Computed values

* wurtz-stannite CdLi$_{2}$SiS$_{4}$, substitutional P on the Si site (P$_\text{Si}$): r²SCAN with HSE06 band edges (+/-) transition level above the valence band 2.87 eV, (+/-) transition level below the conduction band 0.99 eV
* Ca2Sb2S5 [P21/c], F on S's site, site 4e at 0.5 0.01 0.65: HSE06 (+/-) transition level above the valence band 1.22 eV, (+/-) transition level below the conduction band 0.92 eV